bare (0001)-oriented ruthenium surface, C atom (bonded to 2 H, C and Al, and to Ru of the surface; one of 2 alike) of intact adsorbed AlEt3, adsorption density 0.99 nm⁻²; r2SCAN on r2SCAN+rVV10 geometries (remark: partly dissociated, with a bond stretched by over 18%); C Bader charge (ground state) -0.36 e; atoms-in-molecules (AIM) charge on C with the core vacancy present and its charge counted -1.17 e; Bader electron gain ΔN of the adsorbate in response to core ionization (overestimates the transferred charge) 0.68; range of initial-state C 1s core-level shifts among like atoms (max − min) 0.12 eV
silanol-terminated SiO2 (α-cristobalite, (101) face) with 4.9 single ≡Si–OH sites per nm², C atom (in C6H17N2OZr; bonded to 3 H and N; C-N 1.45 Å) of the adsorbed product of the step O-Zr(NEtMe)3* + H2O → O-Zr(NEtMe)2(OH)* + HNEtMe (earlier: Zr(NEtMe)4 binds at O-H and loses NEtMe as HNEtMe), adsorption density 0.61 nm⁻²; r2SCAN on r2SCAN+rVV10 geometries (remark: the product may have lower forms); C Bader charge (ground state) 0.35 e; atoms-in-molecules (AIM) charge on C with the core vacancy present and its charge counted -0.76 e; Bader electron gain ΔN of the adsorbate in response to core ionization (overestimates the transferred charge) 0.09
bare (110)-oriented tungsten surface, C atom (in C6H17N3Si; bonded to 3 H and N; C-N 1.47 Å; one of 4 alike) of reacted SiH(NMe2)3 (split into C6H18N3Si (on W) and H (on W)), adsorption density 0.88 nm⁻²; r2SCAN on r2SCAN+rVV10 geometries (remark: other products may be lower); C Bader charge (ground state) 0.30 e; atoms-in-molecules (AIM) charge on C with the core vacancy present and its charge counted -0.80 e; Bader electron gain ΔN of the adsorbate in response to core ionization (overestimates the transferred charge) 0.56; range of initial-state C 1s core-level shifts among like atoms (max − min) 0.18 eV
(0001) face of beta-Si3N4 bearing 6.0 OH and 6.0 NH species per square nanometre, C atom (in C6H18HfN3; bonded to 3 H and N; one of 6 alike) of the adsorbed product of the step O-H* + Hf(NMe2)4 → O-Hf(NMe2)3* + HNMe2, adsorption density 0.67 nm⁻²; r2SCAN on r2SCAN+rVV10 geometries (remark: the surface is metastable, as it has a lower form; the product may have lower forms); C Bader charge (ground state) 0.43 e; atoms-in-molecules (AIM) charge on C with the core vacancy present and its charge counted -0.74 e; Bader electron gain ΔN of the adsorbate in response to core ionization (overestimates the transferred charge) 0.07; range of initial-state C 1s core-level shifts among like atoms (max − min) 0.35 eV